Calculated properties

Compound & System & Theory & Remark & Result \\
\hline
amorphous InGaZnO4 & O atom (bonded to 1 In, 1 Ga and 2 Zn; 2.49 Å from the defect) at interstitial H (charge +1; as a hydroxyl; nearest metals Ga at 2.4 Å, Zn at 2.5 Å, Zn at 2.7 Å, Zn at 2.8 Å and Ga at 3.0 Å) & r2SCAN meta-GGA & such values missed their lab check; a learned potential made the glass & quadrupole coupling C_Q of ¹⁷O -3.03 MHz; field-gradient asymmetry η 0.81 \\
a-InGaO (In:Ga = 3:1) & O atom (bonded to 2 In and 1 Ga; to 3 In and 1 Ga without the defect; 2.48 Å from the defect) at an O vacancy (charge +2; the missing O was bonded to 4 In; nearest metals In at 2.0 Å, In at 2.2 Å, In at 2.3 Å, In at 3.0 Å and Ga at 3.2 Å) & LAK on r2SCAN geometries & such values missed their lab check; a learned potential made the glass & quadrupole coupling C_Q of ¹⁷O 3.61 MHz \\
amorphous indium gallium zinc oxide with an atomic ratio of In:Ga:Zn = 5:1:6 & O atom (bonded to 3 In; 2.72 Å from the defect) at an O vacancy (charge 0; the missing O was bonded to 2 In and 2 Zn; nearest metals Zn at 1.7 Å, In at 1.8 Å, In at 2.0 Å, Zn at 2.4 Å and Zn at 3.1 Å) & HSE06 on r2SCAN geometries & such values missed their lab check; a learned potential made the glass & quadrupole coupling C_Q of ¹⁷O -3.05 MHz \\
amorphous In-Ga-Zn oxide (In:Ga:Zn = 3:2:1) & O atom (bonded to 1 In, 1 Ga and 1 Zn; 3.03 Å from the defect) at interstitial H (charge -1; as H on metal; nearest metals In at 1.7 Å, In at 2.0 Å, Ga at 2.6 Å, Ga at 2.7 Å and Ga at 3.5 Å) & LAK on r2SCAN geometries & such values missed their lab check; a learned potential made the glass; usually not the lowest form at this charge & quadrupole coupling C_Q of ¹⁷O -3.39 MHz \\